DFT results

HSE06+D3(BJ)//r²SCAN+rVV10 predicts that Mn4 cluster adsorbed on monolayer MoS2 (unreacted with the surface) (remark: the same calculation in r2SCAN+rVV10 missed its lab check; rests on an intact structure that is metastable against reacting with the surface; its magnetic state differs between methods) has an energy of the heaped or upright form less the flat-lying form of 0.20 eV.
r²SCAN+rVV10 predicts that a 6-atom Cu cluster on CH3-terminated Si(111), with one CH3 per top-layer Si atom (unreacted with the surface) (remark: this method missed its lab check) has an energy of the heaped or upright form less the flat-lying form of -0.28 eV.
r²SCAN+rVV10 gives 3-atom tin nucleus on α-cristobalite SiO2(101) bearing 4.9 single (non-geminal) silanols per nm² (unreacted with the surface) (remark: this method missed its lab check; may include a change of the surface itself; the flat form isn't level) an energy of the heaped or upright form less the flat-lying form of 0.08 eV.
r²SCAN+rVV10 gives a 4-atom W cluster on TiN(111), with a full layer of O in the places of the next N (unreacted with the surface) (remark: this method missed its lab check; an idealized termination) an energy of the heaped or upright form less the flat-lying form of 0.54 eV.
r²SCAN+rVV10 gives Re_6 cluster on the clean α-Al2O3(0001) surface (unreacted with the surface) (remark: this method missed its lab check; the flat form isn't level) an energy of the heaped or upright form less the flat-lying form of 0.55 eV.